Compound; Space group; Case; Method; Remark; Result
Ga2CuRh4Mn; P4/mmm; -; PBEsol; -; "length of lattice vector a 4.195 Å; c-axis length 5.953 Å; crystal density 10.61 g/cm^3; ⟨d_NN⟩ 2.572 Å"
Ba3Ta2CrO9; P-3m1; +2% uniaxial strain along [0001], other dimensions held; r²SCAN-L; -; "DOS within ~0.4 eV of E_F 0.167 states/eV per atom; spin polarisation near the Fermi level -59.12 %; largest on-site spin moment 2.366 Bohr magnetons"
Mg4Ge3Se5Te2; R3m; -; PBEsol; -; average volume per atom 22.4 Å3/atom
Zr3S5Te; P3m1; -; r²SCAN+D3(BJ); -; average volume per atom 24.0 Å3/atom
CuRhFe; P4/nmm; -; SCAN+rVV10; doubtful: it includes the strain energy of another functional's geometry; enthalpy of formation 0.02 eV/atom
Sr2OTe; P4/nmm; at 6 GPa; GW (G0W0@PBEsol); -; calculated VBM–CBM gap 2.85 eV
K2ZrPoO6; Fm-3m; -; PET-MAD-S 1.6 (machine-learned potential); without LO-TO splitting; ω_max(Γ) 808 1/cm
Li2SiWO6; R3; -; PBEsol; -; average volume per atom 9.7 Å3/atom